DFT results

beta-Si3N4 [P63/m], P_N defect, +1 charge state, spin-1/2, at the N site with 3 Si neighbors at an average distance of 1.73 Å, near-C_3h symmetry by DD-PBE0 on HSE06 geometries (remark: this charge is never the stable one) -> net unpaired spin on all nitrogen atoms combined 0.33 electrons, net unpaired spin on all phosphorus atoms combined 0.64 electrons, net unpaired spin on all silicon atoms combined 0.04 electrons
quartz (SiO2) [P3221], nearest-neighbor Sn_Si–N_O pair, charge state 0, total spin 1/2, approximate point group C1 by HSE06 -> net unpaired spin on all nitrogen atoms combined 0.92 electrons, net unpaired spin on all oxygen atoms combined 0.08 electrons, net unpaired spin on all silicon atoms combined 0.01 electrons, net unpaired spin on all tin atoms combined 0.00 electrons